{"compound": "InZnAgTe₃", "space_group": "Cm, no. 8", "system": "silver vacancy, growth conditions most conducive to defect formation", "method": "r2SCAN+rVV10 with HSE06 band edges", "defect formation energy ΔH_D,q (q = +1, E_F = E_V) [eV]": 1.28, "defect formation energy ΔH_D,q (q = 0, E_F = E_V) [eV]": 0.55, "defect formation energy ΔH_D,q (q = -1, E_F = E_V) [eV]": 0.58}
{"compound": "MgZnSe2", "space_group": "Pna21", "system": "F on Se's site, site 4a at 0.07 0.62 0.37, in the growth that favours it most", "method": "r2SCAN+rVV10 with HSE06 band edges", "defect formation energy ΔH_D,q (q = +1, E_F = E_V) [eV]": -0.26, "defect formation energy ΔH_D,q (q = -1, E_F = E_V) [eV]": 4.37, "defect formation energy ΔH_D,q (q = -2, E_F = E_V) [eV]": 8.23}